DFT results

monoclinic Zr3SSe5 (space group Cm) was studied in PET-OMAD-S+D3(BJ) (machine-learned potential), where its bulk elastic modulus equals 44 GPa. rock-salt aluminium arsenide (space group Fm-3m) was studied in DFT (r2SCAN) (remark: doubtful), where its mean density of states in a window of roughly ±0.4 eV centred on EF equals 0.285 states/eV per atom. Within DFT (r2SCAN), monoclinic Na3BSe2S (space group Cc) is found to have a nearest-neighbor distance averaged over S atoms of 1.806 Å and a nearest-neighbor distance averaged over Se atoms of 1.997 Å. Within DFT (r2SCAN), TaVNb2O10 (space group P1) (remark: doubtful) is found to have a harmonic average of the effective mass of holes over crystal directions of 2.048 m₀. Ag4BrCl3 (space group Pm-3m) was studied in DFT (PBE), where its D_calc equals 5.630 g/cc, its average nearest-neighbor distance ⟨dNN⟩ equals 2.835 Å, its lattice constant a equals 5.669 Å, its average bond length from Br to its 6 closest atoms equals 2.835 Å and its average bond length from Cl to its 6 closest atoms equals 2.835 Å. hexagonal CoCu (space group P63/mmc) was studied in DFT (PBEsol), where its mean density of states in a window of roughly ±0.2 eV centred on EF equals 1.025 states/eV per atom, its spin polarisation near the Fermi level equals -65.37 %, its maximum site-projected spin moment equals 1.550 Bohr magnetons, its modulus of rigidity (Hill average) equals 73.25 GPa, its E_Hill equals 194.6 GPa and its elastic stiffness c11 equals 320.3 GPa. BeZnO2 (space group P3m1) was studied in rSCAN, where its theoretical smallest valence-to-conduction band gap at the same k-point equals 2.678 eV. Within optB86b-vdW, the (11-20) wurtzite indium mononitride surface (space group P63mc) (9.0 Å film) (remark: doubtful: it includes the strain energy of another functional's geometry) is found to have an E_surf of 1.5 J m-2. Within hybrid DFT (HSE06), a thin film exposing the (110) face of aluminium antimonide (AlSb) (about 13 Å thick) is found to have a conduction band minimum below the vacuum level of 4.0 eV. Within DFT (PBEsol), the (11-20) surface of FeCo3 (space group P-6m2) (6.1 Å film) is found to have a total magnetic moment per atom of 2.0 Bohr magnetons per atom. Within GFN1-xTB (tight binding), triclinic Al2Ga4P3As3 (space group P1) is found to have a mean atomic volume of 23 Å³ per atom. Within MACE-MPA-0 (machine-learned potential), monoclinic GST225 (Ge2Sb2Te5) (space group Cm) is found to have a mean atomic volume of 32 Å³ per atom.